crystal & symmetry & case & method & remark & result \\
\hline
β-gallium sesquioxide & No. 12 & Be_Ga-Cl_O pair, in its lowest form at each charge & DD-r2SCAN & not checked against measurements & V_rel (q = +1, EF = VBM) 3.8 Å^3; relaxation volume in charge state +1 with the Fermi level at the conduction band minimum 11.0 Å^3 \\
cubic AlOs & No. 221 & Br_i, most stable site, Br next to 2 Al and 4 Os & r²SCAN & rough, from a coarse k-mesh & relaxation volume ΔV_rel 27.5 Å^3 \\